Computed values

Task: estimate the DFT-r2SCAN result for an O atom (bonded to 3 Ga; 3.67 Å from the defect) at an O vacancy (charge +2; the missing O was bonded to 3 Ga; nearest metals Ga at 2.4 Å, Ga at 2.4 Å, Ga at 3.0 Å, Ga at 3.2 Å and Ga at 3.5 Å) in a-Ga$_2$O$_3$ (remark: not checked against measurements; a learned potential made the glass; includes a lasting rearrangement of the glass; without the cell's charged background, about 0.2 eV higher per unit of positive charge; with the core hole its sign may differ).
Answer: initial-state O 1s binding-energy shift (relative to its element's mean in the defect-free film) 0.47 eV and initial-state O 1s binding-energy shift (relative to the same atom without the defect) 0.09 eV

Q: What does DFT-r2SCAN give for an O atom (bonded to 2 Ga and 1 Zn; 3.67 Å from the defect) at interstitial H (charge -1; as H on metal; nearest metals In at 1.7 Å, Ga at 2.7 Å, Zn at 3.0 Å, Zn at 3.3 Å and Ga at 3.5 Å) in InGaZnO$_4$ (amorphous, low density, 5.24 g/cm³) (remark: not checked against measurements; a learned potential made the glass; usually not the lowest form at this charge; without the cell's charged background, about 0.2 eV higher per unit of positive charge; with the core hole its sign may differ)?
A: The initial-state O 1s binding-energy shift (relative to its element's mean in the defect-free film) is 0.12 eV and the initial-state O 1s binding-energy shift (relative to the same atom without the defect) is 0.01 eV.

Q: What does DFT-r2SCAN give for an O atom (bonded to 3 Ga and 1 Zn; to 1 Ga and 3 Zn without the defect; 2.38 Å from the defect) at an O vacancy holding one H (charge -1; as H on metal; the missing O was bonded to 2 Ga and 1 Zn; nearest metals Ga at 1.7 Å, Zn at 1.8 Å, Ga at 2.5 Å, Zn at 3.1 Å and Zn at 3.3 Å) in amorphous ternary oxide containing gallium and zinc in a mole ratio of 1 to 5 (remark: not checked against measurements; a learned potential made the glass; metals trap two of the electrons, and in HSE06 such forms are almost never as stable as charge +1; without the cell's charged background, about 0.2 eV higher per unit of positive charge; with the core hole its sign may differ)?
A: The initial-state O 1s binding-energy shift (relative to its element's mean in the defect-free film) is -0.15 eV and the initial-state O 1s binding-energy shift (relative to the same atom without the defect) is -0.39 eV.

Q: What does DFT-r2SCAN give for an O atom (of a hydroxyl; neighbours In at 2.08 Å (which has 5 O), In at 2.13 Å (6 O); H at 0.970 Å; 0.97 Å from the defect) at interstitial H (charge +1; as a hydroxyl; nearest metals In at 2.5 Å, In at 2.7 Å, Ga at 2.7 Å, In at 2.8 Å and In at 2.9 Å) in a-In–Ga–Zn–O with cation ratio In:Ga:Zn = 10:1:1 (remark: not checked against measurements; a learned potential made the glass; includes a lasting rearrangement of the glass; without the cell's charged background, about 0.2 eV higher per unit of positive charge; with the core hole its sign may differ)?
A: The initial-state O 1s binding-energy shift (relative to its element's mean in the defect-free film) is 0.61 eV and the initial-state O 1s binding-energy shift (relative to the same atom without the defect) is 1.02 eV.

Task: estimate the DFT-r2SCAN result for an O atom (bonded to 2 In and 1 Ga; 3.35 Å from the defect) at interstitial H (charge -1; as a hydroxyl; nearest metals Zn at 2.4 Å, Ga at 2.5 Å, In at 2.6 Å, In at 2.7 Å and In at 2.8 Å) in a-In–Ga–Zn–O with cation ratio In:Ga:Zn = 5:1:3 (remark: not checked against measurements; a learned potential made the glass; metals trap two of the electrons, and in HSE06 such forms are almost never as stable as charge +1; without the cell's charged background, about 0.2 eV higher per unit of positive charge; with the core hole its sign may differ).
Answer: initial-state O 1s binding-energy shift (relative to its element's mean in the defect-free film) 0.01 eV and initial-state O 1s binding-energy shift (relative to the same atom without the defect) 0.03 eV

Q: What does DFT-r2SCAN give for an O atom (bonded to 3 In and 1 Ga; 2.54 Å from the defect) at an O vacancy holding one H (charge +1; as H on metal; the missing O was bonded to 3 In; nearest metals In at 2.1 Å, In at 2.2 Å, In at 2.4 Å, In at 3.1 Å and In at 3.2 Å) in a-In–Ga–Zn–O with cation ratio In:Ga:Zn = 4:2:3 (remark: not checked against measurements; a learned potential made the glass; without the cell's charged background, about 0.2 eV higher per unit of positive charge; with the core hole its sign may differ)?
A: The initial-state O 1s binding-energy shift (relative to its element's mean in the defect-free film) is 0.05 eV and the initial-state O 1s binding-energy shift (relative to the same atom without the defect) is 0.32 eV.

Task: estimate the DFT-r2SCAN result for an O atom (bonded to 3 Ga and 1 Zn; 3.23 Å from the defect) at interstitial H (charge -1; as H on metal; nearest metals Zn at 1.7 Å, Ga at 1.7 Å, Zn at 3.1 Å, Ga at 3.2 Å and Zn at 3.2 Å) in amorphous ternary oxide containing gallium and zinc in a mole ratio of 5 to 1 (remark: not checked against measurements; a learned potential made the glass; usually not the lowest form at this charge; includes a lasting rearrangement of the glass; without the cell's charged background, about 0.2 eV higher per unit of positive charge; with the core hole its sign may differ).
Answer: initial-state O 1s binding-energy shift (relative to its element's mean in the defect-free film) 0.95 eV and initial-state O 1s binding-energy shift (relative to the same atom without the defect) 0.01 eV

Task: estimate the DFT-r2SCAN result for an O atom (bonded to 3 Ga; 3.71 Å from the defect) at interstitial H (charge +1; as a hydroxyl; nearest metals Ga at 2.3 Å, In at 2.5 Å, In at 2.5 Å, Ga at 2.7 Å and Ga at 2.9 Å) in amorphous ternary oxide containing indium and gallium in a mole ratio of 1 to 2 (remark: not checked against measurements; a learned potential made the glass; without the cell's charged background, about 0.2 eV higher per unit of positive charge; with the core hole its sign may differ).
Answer: initial-state O 1s binding-energy shift (relative to its element's mean in the defect-free film) -0.40 eV and initial-state O 1s binding-energy shift (relative to the same atom without the defect) 0.14 eV

Q: What does DFT-r2SCAN give for an O atom (bonded to 3 In and 1 Ga; 3.86 Å from the defect) at interstitial H (charge -1; as a hydroxyl; nearest metals Ga at 2.4 Å, In at 2.6 Å, In at 2.7 Å, In at 3.2 Å and In at 3.2 Å) in a-In–Ga–Zn–O with cation ratio In:Ga:Zn = 2:2:1 (remark: not checked against measurements; a learned potential made the glass; metals trap two of the electrons, and in HSE06 such forms are almost never as stable as charge +1; includes a lasting rearrangement of the glass; without the cell's charged background, about 0.2 eV higher per unit of positive charge; with the core hole its sign may differ)?
A: The initial-state O 1s binding-energy shift (relative to its element's mean in the defect-free film) is -0.20 eV and the initial-state O 1s binding-energy shift (relative to the same atom without the defect) is -0.04 eV.

Q: What does DFT-r2SCAN give for an O atom (bonded to 4 In; 3.48 Å from the defect) at interstitial H (charge -1; as a hydroxyl; nearest metals In at 2.5 Å, In at 2.6 Å, In at 2.6 Å, In at 2.7 Å and In at 3.0 Å) in amorphous ternary oxide containing indium and zinc in a mole ratio of 5 to 1 (remark: not checked against measurements; a learned potential made the glass; it may ionize in a larger cell; metals trap two of the electrons, and in HSE06 such forms are almost never as stable as charge +1; includes a lasting rearrangement of the glass; without the cell's charged background, about 0.2 eV higher per unit of positive charge; with the core hole its sign may differ)?
A: The initial-state O 1s binding-energy shift (relative to its element's mean in the defect-free film) is 0.09 eV and the initial-state O 1s binding-energy shift (relative to the same atom without the defect) is 0.04 eV.

Q: What does DFT-r2SCAN give for an O atom (bonded to 4 In; 3.65 Å from the defect) at an O vacancy (charge +2; the missing O was bonded to 1 In, 2 Ga and 1 Zn; nearest metals Zn at 2.0 Å, In at 2.1 Å, Ga at 2.2 Å, Ga at 2.3 Å and In at 3.7 Å) in a-In–Ga–Zn–O with cation ratio In:Ga:Zn = 3:1:2 (remark: not checked against measurements; a learned potential made the glass; includes a lasting rearrangement of the glass; without the cell's charged background, about 0.2 eV higher per unit of positive charge; with the core hole its sign may differ)?
A: The initial-state O 1s binding-energy shift (relative to its element's mean in the defect-free film) is -0.32 eV and the initial-state O 1s binding-energy shift (relative to the same atom without the defect) is -0.11 eV.

Q: What does DFT-r2SCAN give for an O atom (bonded to 2 In and 2 Zn; 2.65 Å from the defect) at an O vacancy holding two H (charge +2; as one H on metal and a hydroxyl; the missing O was bonded to 1 In and 3 Zn; nearest metals Zn at 2.0 Å, Zn at 2.0 Å, In at 2.1 Å, Zn at 2.4 Å and Zn at 3.6 Å) in a-In–Ga–Zn–O with cation ratio In:Ga:Zn = 1:1:2 (remark: not checked against measurements; a learned potential made the glass; without the cell's charged background, about 0.2 eV higher per unit of positive charge; with the core hole its sign may differ)?
A: The initial-state O 1s binding-energy shift (relative to its element's mean in the defect-free film) is -0.05 eV and the initial-state O 1s binding-energy shift (relative to the same atom without the defect) is 0.13 eV.

Q: What does DFT-r2SCAN give for an O atom (neighbours Ga at 1.82 Å (which has 4 O), In at 2.08 Å (5 O), In at 2.13 Å (5 O); 2.39 Å from the defect) at an O vacancy (charge +2; the missing O was bonded to 4 In; nearest metals In at 2.4 Å, In at 2.5 Å, In at 2.6 Å, In at 3.1 Å and In at 3.2 Å) in amorphous In-Ga oxide (In:Ga = 3:1) (remark: not checked against measurements; a learned potential made the glass; includes a lasting rearrangement of the glass; without the cell's charged background, about 0.2 eV higher per unit of positive charge; with the core hole its sign may differ)?
A: The initial-state O 1s binding-energy shift (relative to its element's mean in the defect-free film) is 0.26 eV and the initial-state O 1s binding-energy shift (relative to the same atom without the defect) is 0.43 eV.

Q: What does DFT-r2SCAN give for an O atom (bonded to 1 In and 2 Ga; 3.40 Å from the defect) at interstitial H (charge -1; as a hydroxyl; nearest metals Ga at 2.4 Å, Ga at 2.5 Å, In at 2.6 Å, Ga at 2.7 Å and In at 2.9 Å) in a-In–Ga–Zn–O with cation ratio In:Ga:Zn = 1:4:1 (remark: not checked against measurements; a learned potential made the glass; metals trap two of the electrons, and in HSE06 such forms are almost never as stable as charge +1; includes a lasting rearrangement of the glass; without the cell's charged background, about 0.2 eV higher per unit of positive charge; with the core hole its sign may differ)?
A: The initial-state O 1s binding-energy shift (relative to its element's mean in the defect-free film) is 0.22 eV and the initial-state O 1s binding-energy shift (relative to the same atom without the defect) is -0.04 eV.

Task: estimate the DFT-r2SCAN result for an O atom (bonded to 1 In and 4 Zn; to 1 In and 3 Zn without the defect; 3.77 Å from the defect) at interstitial H (charge +1; as a hydroxyl; nearest metals Zn at 2.5 Å, Zn at 2.5 Å, In at 2.7 Å, In at 2.9 Å and Zn at 3.1 Å) in amorphous ternary oxide containing indium and zinc in a mole ratio of 1 to 2 (remark: not checked against measurements; a learned potential made the glass; includes a lasting rearrangement of the glass; without the cell's charged background, about 0.2 eV higher per unit of positive charge; with the core hole its sign may differ).
Answer: initial-state O 1s binding-energy shift (relative to its element's mean in the defect-free film) 0.27 eV and initial-state O 1s binding-energy shift (relative to the same atom without the defect) 0.36 eV

Q: What does DFT-r2SCAN give for an O atom (bonded to 3 In and 1 Zn; 3.46 Å from the defect) at interstitial H (charge +1; as a hydroxyl; nearest metals Zn at 2.3 Å, In at 2.6 Å, In at 2.6 Å, Zn at 2.6 Å and In at 2.9 Å) in amorphous ternary oxide containing indium and zinc in a mole ratio of 2 to 1 (remark: not checked against measurements; a learned potential made the glass; without the cell's charged background, about 0.2 eV higher per unit of positive charge; with the core hole its sign may differ)?
A: The initial-state O 1s binding-energy shift (relative to its element's mean in the defect-free film) is 0.33 eV and the initial-state O 1s binding-energy shift (relative to the same atom without the defect) is 0.05 eV.

Task: estimate the DFT-r2SCAN result for an O atom (bonded to 3 In and 1 Zn; 2.98 Å from the defect) at an O vacancy holding one H (charge +1; as H on metal; the missing O was bonded to 4 Zn; nearest metals Zn at 2.0 Å, Zn at 2.0 Å, Zn at 2.0 Å, Zn at 3.0 Å and Zn at 3.4 Å) in a-In–Ga–Zn–O with cation ratio In:Ga:Zn = 1:1:4 (remark: not checked against measurements; a learned potential made the glass; without the cell's charged background, about 0.2 eV higher per unit of positive charge; with the core hole its sign may differ).
Answer: initial-state O 1s binding-energy shift (relative to its element's mean in the defect-free film) 0.27 eV and initial-state O 1s binding-energy shift (relative to the same atom without the defect) 0.21 eV

Q: What does DFT-r2SCAN give for an O atom (bonded to 3 In; 3.03 Å from the defect) at an O vacancy holding one H (charge -1; as H on metal; the missing O was bonded to 2 In, 1 Ga and 1 Zn; nearest metals Ga at 2.1 Å, In at 2.1 Å, Zn at 2.4 Å, In at 2.5 Å and In at 3.6 Å) in a-In–Ga–Zn–O with cation ratio In:Ga:Zn = 3:2:1 (remark: not checked against measurements; a learned potential made the glass; metals trap two of the electrons, and in HSE06 such forms are almost never as stable as charge +1; includes a lasting rearrangement of the glass; without the cell's charged background, about 0.2 eV higher per unit of positive charge; with the core hole its sign may differ)?
A: The initial-state O 1s binding-energy shift (relative to its element's mean in the defect-free film) is -0.62 eV and the initial-state O 1s binding-energy shift (relative to the same atom without the defect) is -0.33 eV.

Task: estimate the PBEsol on HSE06 geometries result for the model's only O atom bonded to two Zn, one Hf and one In in the amorphous In3GaZn2O8 in a stack of amorphous In$_3$GaZn$_2$O$_8$ capped with amorphous HfO$_2$ (remark: atoms' shifts narrowly missed their lab check; one small model of the interface).
Answer: initial-state O 1s binding-energy shift (relative to the mean line inside the amorphous In3GaZn2O8) -0.42 eV

Q: What does DFT-r2SCAN give for an O atom (bonded to 2 In and 2 Zn; 3.85 Å from the defect) at interstitial H (charge -1; as H on metal; nearest metals Zn at 1.7 Å, In at 1.8 Å, Zn at 2.5 Å, In at 2.8 Å and Zn at 3.3 Å) in amorphous ternary oxide containing indium and zinc in a mole ratio of 1 to 1 (remark: not checked against measurements; a learned potential made the glass; usually not the lowest form at this charge; without the cell's charged background, about 0.2 eV higher per unit of positive charge; with the core hole its sign may differ)?
A: The initial-state O 1s binding-energy shift (relative to its element's mean in the defect-free film) is -0.21 eV and the initial-state O 1s binding-energy shift (relative to the same atom without the defect) is 0.07 eV.

Task: estimate the DFT-r2SCAN result for an O atom (bonded to 3 In and 1 Zn; 2.91 Å from the defect) at an O vacancy holding one H (charge +1; as H on metal; the missing O was bonded to 2 In and 1 Ga; nearest metals In at 2.0 Å, In at 2.2 Å, Ga at 2.9 Å, In at 3.3 Å and In at 3.9 Å) in a-In–Ga–Zn–O with cation ratio In:Ga:Zn = 4:1:1 (remark: not checked against measurements; a learned potential made the glass; includes a lasting rearrangement of the glass; without the cell's charged background, about 0.2 eV higher per unit of positive charge; with the core hole its sign may differ).
Answer: initial-state O 1s binding-energy shift (relative to its element's mean in the defect-free film) 0.08 eV and initial-state O 1s binding-energy shift (relative to the same atom without the defect) -0.03 eV

Task: estimate the DFT-r2SCAN result for an O atom (bonded to 1 In and 2 Ga; 3.79 Å from the defect) at an O vacancy (charge 0; the missing O was bonded to 2 Ga and 1 Zn; nearest metals Zn at 1.6 Å, Ga at 1.6 Å, Ga at 1.6 Å, Ga at 3.1 Å and Ga at 3.3 Å) in a-In–Ga–Zn–O with cation ratio In:Ga:Zn = 1:2:1 (remark: not checked against measurements; a learned potential made the glass; with the core hole its sign may differ).
Answer: initial-state O 1s binding-energy shift (relative to its element's mean in the defect-free film) 0.20 eV and initial-state O 1s binding-energy shift (relative to the same atom without the defect) -0.04 eV

Q: What does DFT-r2SCAN give for an O atom (bonded to 3 Ga; 2.87 Å from the defect) at an O vacancy holding one H (charge -1; as H on metal; the missing O was bonded to 2 Ga and 2 Zn; nearest metals Ga at 1.8 Å, Ga at 2.2 Å, Zn at 2.4 Å, Zn at 2.6 Å and Zn at 2.9 Å) in a-In–Ga–Zn–O with cation ratio In:Ga:Zn = 1:3:6 (remark: not checked against measurements; a learned potential made the glass; metals trap two of the electrons, and in HSE06 such forms are almost never as stable as charge +1; without the cell's charged background, about 0.2 eV higher per unit of positive charge; with the core hole its sign may differ)?
A: The initial-state O 1s binding-energy shift (relative to its element's mean in the defect-free film) is 0.55 eV and the initial-state O 1s binding-energy shift (relative to the same atom without the defect) is -0.15 eV.

Task: estimate the DFT-r2SCAN result for an O atom (bonded to 3 In; 3.65 Å from the defect) at interstitial H (charge -1; as a hydroxyl; nearest metals Ga at 2.4 Å, Zn at 2.6 Å, Ga at 2.6 Å, Ga at 2.6 Å and In at 2.9 Å) in amorphous In-Ga-Zn oxide (In:Ga:Zn = 2:1:1) (remark: not checked against measurements; a learned potential made the glass; the structure isn't a minimum in HSE06; metals trap two of the electrons, and in HSE06 such forms are almost never as stable as charge +1; includes a lasting rearrangement of the glass; without the cell's charged background, about 0.2 eV higher per unit of positive charge; with the core hole its sign may differ).
Answer: initial-state O 1s binding-energy shift (relative to its element's mean in the defect-free film) -0.22 eV and initial-state O 1s binding-energy shift (relative to the same atom without the defect) -0.25 eV

Task: estimate the DFT-r2SCAN result for an O atom (bonded to 3 In; 3.39 Å from the defect) at an O vacancy (charge 0; the missing O was bonded to 3 In; nearest metals In at 1.7 Å, In at 2.0 Å, In at 2.6 Å, In at 3.8 Å and In at 3.8 Å) in a-In$_2$O$_3$ (remark: not checked against measurements; a learned potential made the glass; it may ionize in a larger cell; with the core hole its sign may differ).
Answer: initial-state O 1s binding-energy shift (relative to its element's mean in the defect-free film) -0.21 eV and initial-state O 1s binding-energy shift (relative to the same atom without the defect) -0.15 eV

Task: estimate the DFT-r2SCAN result for an O atom (bonded to 2 Ga and 1 Zn; 2.62 Å from the defect) at an O vacancy holding one H (charge -1; as H on metal; the missing O was bonded to 2 Ga and 2 Zn; nearest metals Zn at 1.9 Å, Ga at 2.1 Å, Ga at 2.1 Å, Zn at 2.2 Å and Zn at 3.2 Å) in amorphous ternary oxide containing gallium and zinc in a mole ratio of 1 to 1 (remark: not checked against measurements; a learned potential made the glass; metals trap two of the electrons, and in HSE06 such forms are almost never as stable as charge +1; without the cell's charged background, about 0.2 eV higher per unit of positive charge; with the core hole its sign may differ).
Answer: initial-state O 1s binding-energy shift (relative to its element's mean in the defect-free film) 0.15 eV and initial-state O 1s binding-energy shift (relative to the same atom without the defect) 0.20 eV

Q: What does DFT-r2SCAN give for an O atom (bonded to 1 In and 3 Zn; 2.70 Å from the defect) at interstitial H (charge -1; as a hydroxyl; nearest metals Zn at 2.2 Å, Zn at 2.4 Å, Zn at 2.4 Å, Zn at 2.4 Å and Zn at 2.4 Å) in amorphous In-Zn oxide (In:Zn = 1:3) (remark: not checked against measurements; a learned potential made the glass; it may ionize in a larger cell; metals trap two of the electrons, and in HSE06 such forms are almost never as stable as charge +1; without the cell's charged background, about 0.2 eV higher per unit of positive charge; with the core hole its sign may differ)?
A: The initial-state O 1s binding-energy shift (relative to its element's mean in the defect-free film) is 0.49 eV and the initial-state O 1s binding-energy shift (relative to the same atom without the defect) is 0.13 eV.